ZrO2 (zirconia) (P4_2/nmc) / PBE0 / calculated minimum direct energy gap: 6.550 eV [experiment: ZrO2 (tetragonal, P42/nmc): smallest direct gap 5.87 eV (film, nanostructure, 5 nm layers in Al2O3 nanolaminate, Al2O3 absorption subtracted, optical transmission and reflection)]
GaI2 (gallium diiodide) (C2/m) / TM (remark: doubtful: it includes the strain energy of another functional's geometry) / formation enthalpy: -0.6 eV per atom